Simulation summary

Task: estimate the LAK with a full core hole on r²SCAN geometries result for an O atom (neighbours Ga at 1.87 Å (which has 5 O), Zn at 1.92 Å (5 O), Ga at 1.93 Å (5 O)) in low-density amorphous InGaZnO₄ (5.53 g/cm³) (defect-free, melt-quenched sample 2, broadened by 1 eV, energy scale aligned to the experimental peak of ZnO) (remark: such values missed their lab check; a learned potential made the glass).
Answer: E_onset (O K-edge, σ = 0.25 Mb) 532.31 eV, centre of gravity of the oxygen K-edge X-ray absorption spectrum over 528–548 eV 538.67 eV, O K-edge XANES peak energy (peak 1 of 3) 534.5 eV, O K-edge absorption peak energy (2nd of 3 peaks) 538.0 eV and hν at O K-edge XAS peak 3 of 3 545.6 eV